First-principles data

3C-SiC (F-43m, cubic), V_C-H_i associate, 3C polytype, charge 0, C2v symmetry, local vibrational mode: the highest of 2, an asymmetric Si-H-Si stretch | r2SCAN | fraction of the mode's kinetic energy localized on the defect's H atom: 0.94 | tilt of the defect H atom's oscillation direction away from ⟨110⟩: 4 degrees
α-Al2O3 (R-3c), Ga on Al's site next to Hf on Al's site, charge 0, spin 1/2, about C3 symmetry, nucleus: O with 4 Al at 1.86 to 1.99 Å, 4.95 Å from the atom with the most spin, mean of 3 alike | r2SCAN on HSE06 geometries (remark: this charge is never the stable one) | ¹⁷O NQCC: 3.01 MHz | Voronoi spin population of the atom: 0.004 electrons
Zn_Si near the interface of an a-SiO2 layer on a-InGaZnO4 (model #2), d = 1.6 Å from interface 2 into a-SiO2, local coordination 4 × O | HSE06 (remark: one site in one model; a metastable level; includes a wider rearrangement of the stack; involves a charge at which the stack's own anions bond to each other; not converged with the cell's size; this method missed its lab check) | (+1/0) charge transition level above the VBM of amorphous InGaZnO4: 1.44 eV | thermodynamic transition level (+1/0), energy below the conduction band minimum of amorphous InGaZnO4: 1.19 eV | (+1/0) charge transition level above the VBM of amorphous SiO2: 2.26 eV | thermodynamic transition level (+1/0), energy below the conduction band minimum of amorphous SiO2: 5.22 eV
SiH3SiH2SiH2 adsorbed on Cl-precovered (9.1 nm⁻²) Si-terminated NbSi2(10-12), 1.53 nm² of surface per periodic cell | rev-vdW-DF2 (remark: this method missed its lab check on clean surfaces; the surface itself rearranges; the layer rearranges into a higher form than its reference, and a lower one may exist; the layer has a lower arrangement that the search missed; the search may have missed a lower arrangement of the layer; may include a further rebuilding of the surface) | formation energy ΔEf with respect to gaseous SiH4 and H2: -0.84 eV
aqueous cleavage of the Si-O bond of SiF2-O in the ring SiF2O(SiH2O) (a cluster model of strained SiO2) by F⁻, associative pathway, 3 additional explicit waters, etchant concentration 1 mol/L | PBE0-D3(BJ)/SMD//B3LYP-D4 (remark: this method missed its lab check; rough, as its top isn't a saddle) | maximum Gibbs energy rise from the reactants or any minimum to a later transition state at 25 °C: 35.8 kJ mol⁻¹ | log10 of the Eyring rate constant per bond (s⁻¹) at 25 °C and 1 M etchant: 6.5
WO3 in non-crystalline form, reaction W-O + H2S → W-SH + H-O of one molecule with one W-O bond, for cleavage of one 1.94 Å bond selected for a low transition-state energy, where the attacked W has 5 O neighbors and the departing O has 2 W neighbors, with an W–O–W angle of 105° | transition-state theory on r2SCAN+rVV10 (remark: not checked against measurements; a learned potential made the glass; other bonds change too; its cells are open ones, with large voids; the search is unsure in glasses with a metal; the attacked bond doesn't fully break; no tunnelling or back reaction) | common logarithm of the rate constant in s⁻¹ at T = 400 °C, given a molecule neighboring the bond: 8.2 | common logarithm of the rate constant in s⁻¹ at T = 900 °C, given a molecule neighboring the bond: 10.2
gas-phase ligand-exchange reaction MoO2Br2 + SiCl(CH3)3 → MoO2BrCl + SiBr(CH3)3 | ωB97X-D3(BJ) | length of the reacting Mo–Br bond in the first reactant: 2.38 Å | BO_Mayer(Mo–Br) of the reacting bond in reactant 1: 1.03 | Hirshfeld charge q_Mo in reactant 1: 0.83 e | separation between the Si and Cl atoms of the second reactant's reacting bond: 2.08 Å | Si–Cl Mayer bond order in the second reactant (reacting bond): 1.09 | Hirshfeld atomic charge q(Si) in the second reactant: 0.39 e
N2H4* → 2 NH2* on Ir(211) with 1.6 EtCp/nm² preadsorbed, 1.82 nm² of surface per periodic cell | optB88-vdW//rev-vdW-DF2 (remark: the same calculation in rev-vdW-DF2 missed its lab check on clean surfaces' barriers) | forward barrier Ea,fwd, referenced to the adsorbed reactant: 0.14 eV | transition-state energy relative to the separately adsorbed products: 2.64 eV
clean β-Si3N4(0001) surface, C atom (in C4H10AlO; bonded to H, O and 2 C) of the adsorbed product of the step AlMe2(OiPr) → AlMe(OiPr)* + Me*, adsorbed at a surface density of 0.67 × 10¹⁴ per cm² | r2SCAN ΔSCF on r2SCAN+rVV10 geometries (remark: not checked against measurements; the surface is metastable, as it has a lower form; the product may have lower forms) | ΔBE(C 1s) vs. C bonded to H, O and 2 C in AlMe2(OiPr)(g): 0.63 eV | initial-state part of the C 1s shift (relative to C bonded to H, O and 2 C in gaseous AlMe2(OiPr)): 1.73 eV | screening (final-state) part of the C 1s binding-energy shift vs. C bonded to H, O and 2 C in gas-phase dimethylaluminum isopropoxide: -1.10 eV
orthorhombic TiSi2 (Fddd, orthorhombic), Be_Ti | r2SCAN (remark: not checked against measurements) | Be impurity formation energy, referenced to bulk Be and bulk Ti: 4.01 eV
a-In-Zn-O (cation ratio In:Zn = 2:1), O atom (bonded to 3 In and 1 Zn; 3.88 Å from the defect) at interstitial H (charge -1; as H on metal; nearest metals In at 1.8 Å, In at 1.9 Å, In at 3.0 Å, In at 3.4 Å and Zn at 3.7 Å) | LAK on r2SCAN geometries (remark: such values missed their lab check; a learned potential made the glass; usually not the lowest form at this charge; includes a lasting rearrangement of the glass) | ¹⁷O C_Q: 3.27 MHz
clean RuAl(110), ordered monolayer of the alcohol C8H18O (R-OH → RO* + ½ H2, R = octyl), 3.19 molecules/nm², 2 per cell | rev-vdW-DF2 (remark: r2SCAN+rVV10's magnetism here may be an artefact) | number of gauche defects in the tails: 0 per cell | average number of bonds to the surface: 3 per molecule | average O–Al bond length (molecule–surface): 1.96 Å | average O–Ru bond length (molecule–surface): 2.37 Å
polar orthorhombic (Pca21) Hf0.5Zr0.5O2 with La on 12.5% of the cation sites and compensating vacancies on 3.12% of the O sites, lattice-matched to the polar phase's (001) plane under +2% biaxial strain, own minimum-energy orientation, cation disorder from a single Hf14Zr14La4O62 SQS | HSE06 on r2SCAN+rVV10 geometries (remark: not checked against measurements; the polar phase is strongly distorted; the best-oriented polar phase is strongly distorted) | highest occupied electronic level measured from that of the polar Pca2_1 film, with energies lined up at the anions: -0.02 eV | conduction band minimum relative to that of the polar Pca21 film (aligned at the anions): 0.06 eV
cubic AlSc (Pm-3m, cubic), W_Al, chemical potentials bounded by the elemental phases or spontaneous vacancy formation, competing compounds not considered | PBEsol on r2SCAN geometries (remark: not checked against measurements) | dissolution energy of W from bulk W (Sc-rich): -0.30 eV | dissolution energy of W from bulk W (Al-rich): 0.64 eV
GaAs, Si_As-Si_Ga associate, charge 0, atom: As with 1 Si at 2.40 Å and 3 Ga at 2.48 to 2.49 Å, 2.4 Å from the defect | r2SCAN | net Bader charge on As in the ground state: -0.77 e | As Bader charge variation ΔQ with respect to the perfect lattice: -0.10 e
clean diamond(100)-(2×1) surface with symmetric dimers, C atom (bonded to 2 O and C, and to C of the surface) of intact adsorbed acetic acid, adsorbed at a surface density of 0.99 × 10¹⁴ per cm² | r2SCAN+rVV10 (remark: a lower magnetic state wasn't used; at best metastable, as a reacted form is lower) | C-O bond length (min): 1.38 Å | longest C–O bond length: 1.49 Å | d(C–C): 1.51 Å | carbon–carbon bond length to the surface: 1.59 Å | z − z(top heavy atom of the adsorbate-free surface): 1.7 Å
α-In2Se3-type Ga2SeTe2 QL, atomic order Se-Ga-Te-Ga-Te (bottom first), AbCaB (6-fold/6-fold, centred middle anion) vs. polar phase with 4-fold metal at bottom, variable cell | LDA (remark: not checked against measurements; rough, as the gap is nearly or fully closed; the gap closes away from the polar form, so it's sensitive to the k-mesh) | ΔE relative to the polar phase: 51.27 meV per 5-atom cell
a-Ga-Zn-O (cation ratio Ga:Zn = 2:1), Zn atom (bonded to 4 O; 3.97 Å from the defect) at an O vacancy holding one H (charge +1; as H on metal; the missing O was bonded to 2 Ga and 1 Zn; nearest metals Ga at 1.7 Å, Zn at 2.0 Å, Ga at 2.5 Å, Zn at 2.9 Å and Ga at 3.1 Å) | LAK on r2SCAN geometries (remark: such values missed their lab check; a learned potential made the glass; includes a lasting rearrangement of the glass; the sign means little, as η is near 1) | QCC C_Q for Zn-67: -20.6 MHz
Si–N bond cleavage by F⁻ in the silicon nitride cluster model SiF3-NHSiH3 in aqueous solution, associative pathway, 6 additional explicit waters, etchant concentration 1 mol/L | ωB97M-V/SMD//B3LYP-D4 (remark: this method missed its lab check; another path, with a much lower barrier, may be taken instead; ωB97M-V's Si-N barriers are far below those from measured etch rates) | gas-phase electronic energy component of the Gibbs free energy of activation at 25 °C: 93.7 kJ mol⁻¹ | continuum solvation correction ΔΔG_solv to the free-energy barrier at 25 °C: -54.8 kJ mol⁻¹ | zero-point component ΔE_ZPE of the Gibbs activation energy at 25 °C: -11.7 kJ mol⁻¹ | finite-temperature enthalpy correction to the Gibbs free energy barrier (without ZPVE) at 25 °C: -5.6 kJ mol⁻¹ | entropy term (-TΔS) of the free energy barrier at 25 °C: 14.0 kJ mol⁻¹
the aqueous cleavage of the Si-Ge bond of SiH2(GeH3)-GeH3 (a cluster model of SiGe) by HF with H3O⁺, 3 further explicit waters, etchant at 1 mol/L, its parts already together, associative path | ωB97M-V/SMD//B3LYP-D4 (remark: this method missed its lab check; no saddle was found, so a constrained structure stands in for it) | ΔG at 25 °C from the separated reactants to the first transition state (Si–F bond formation with hydrogen transfer): 109.7 kJ mol⁻¹
H-covered Si(110) with one H adsorbed on each first-layer Si atom, one impact of a neutral 25 eV Ar atom, incident along the surface normal, aim point 0.1 Å from the topmost Si, trajectory 0.91 Å from H (1.2 Å above the top) and 0.10 Å from a top Si, T = 0 K | r2SCAN (remark: not checked against measurements; one trajectory, not a mean) | net energy change of the relaxed slab plus any departed species at rest, relative to the pristine slab and the free projectile: 4.61 eV
adsorbate-free (-111) face of monoclinic-phase ZrO2, band of the antisymmetric deformation of CH3 bonded to N (mixed with the umbrella of CH3 bonded to N; the higher in wavenumber of 2 such; 2 modes per cell) at the reacting site after the step SiMe3(NMe2) → SiMe3* + NMe2*, cell covering 1.3 square nanometres | PBEsol (remark: such values missed their lab check in r2SCAN+rVV10; the product may have lower forms) | intensity-weighted band centre (harmonic): 1465 cm^-1
amorphous InGaZnO_x (In/Ga/Zn molar ratio 3/1/2), O atom (bonded to 3 In; 3.93 Å from the defect) at interstitial H (charge -1; as H on metal; nearest metals Zn at 1.7 Å, In at 1.9 Å, In at 2.2 Å, In at 2.8 Å and In at 3.2 Å) | LAK on r2SCAN geometries (remark: such values missed their lab check; a learned potential made the glass; usually not the lowest form at this charge) | ¹⁷O C_Q: 4.07 MHz
ordered Hf0.5Zr0.5O2 (Pc, monoclinic), Al_Hf-N_O associate, polar orthorhombic phase, Hf and Zr in alternate (001) planes, charge +1, spin 1/2, on the O site with 2 Hf and 1 Zr at a mean 2.11 Å, about C1 symmetry, nucleus: Zr with 7 O at 2.04 to 2.30 Å, 3.08 Å from the atom with the most spin | DD-PBE0 on HSE06 geometries | CQ(⁹¹Zr): -41.8 MHz | Voronoi spin population of the atom: 0.009 electrons
pristine NiAl(110), Nb atom (bonded to 5 Cl, and to Ni of the surface) of intact adsorbed NbCl5, adsorbed at a surface density of 1.08 × 10¹⁴ per cm² | r2SCAN ΔSCF on r2SCAN+rVV10 geometries (remark: its lab check passed, but had no case like this; its calibration, in a metal, may not carry over; about the mean of a spin-split line; less sure for a transition metal in a compound) | Nb 3d5/2 binding energy (referenced to the Fermi level, calibrated to one measured line): 204.00 eV
dissociation of BH2OC(CF3)(CHC(CF3)(O))* into hfac* and BH2* on the Rh(100) surface, hfac: hexafluoroacetylacetonate | r2SCAN+rVV10//rev-vdW-DF2 (remark: not checked against measurements; a lower, chelated state may have been missed) | energy of reaction with all species adsorbed separately: -0.77 eV
cubic ordered In0.25Al0.75P (P-43m, cubic), Cd_Al, atomically ordered alloy | r2SCAN | number of unpaired electrons (q = 0): 1 | number of unpaired electrons (q = -1): 0.0
antipolar orthorhombic (Pbca) ZrO2 with Ge on 3.12% of the cation sites and Sn on 3.12% of the cation sites, stress-free, one quasi-random Zr30GeSnO64 cell | r2SCAN+rVV10 (remark: not checked against measurements) | shortest axis of the pseudocubic unit cell: 5.027 Å | middle pseudocubic lattice parameter: 5.074 Å | longest pseudocubic lattice parameter: 5.243 Å
α-cristobalite SiO2(101) slab bearing 4.9 single silanols (≡Si-OH) per square nanometer of surface, band of the O-H stretch of weakly hydrogen-bonded OH bonded to Si (the lower in wavenumber of 2 such; one mode per cell) at the reacting site before the step O-H* + Hf(MeCp)2Me(OMe) → O-Hf(MeCp)Me(OMe)* + MeCpH, cell covering 1.6 square nanometres | r2SCAN+rVV10 (remark: such values missed their lab check in r2SCAN+rVV10; rough for a hydrogen-bonded group) | fundamental frequency in the Morse oscillator model: 3500 cm^-1
a-In-Ga-O (cation ratio In:Ga = 1:1), O atom (bonded to 2 In and 1 Ga; to 3 In and 1 Ga without the defect; 2.94 Å from the defect) at interstitial H (charge -1; as a hydroxyl; nearest metals Ga at 2.3 Å, Ga at 2.6 Å, In at 2.6 Å, Ga at 2.7 Å and In at 2.7 Å) | r2SCAN (remark: such values missed their lab check; a learned potential made the glass; metals trap two of the electrons, and in HSE06 such forms are almost never as stable as charge +1; includes a lasting rearrangement of the glass) | ¹⁷O C_Q: 3.92 MHz | quadrupole asymmetry parameter η: 0.79
Ni(CH2CHCH)Cp adsorbed on Ni/Si-terminated NiSi(010) (axes b < a < c) | rev-vdW-DF2 (remark: this method missed its lab check; an adsorbate's ring lies on the surface, and has nearly left its metal) | formation energy relative to Ni(s), CH4(g) and H2(g): 6.98 eV
As on Ga's site near the interface of Al2O3 on As-terminated In0.5Ga0.5As(001), 5.5 Å into the In0.5Ga0.5As from interface 1, the upper As-terminated (001) face of In0.5Ga0.5As against Al2O3 | r2SCAN (remark: one site in one model; the same calculation in HSE06 missed its lab check) | E(+1/0) − EV, with EV of In0.5Ga0.5As: 0.03 eV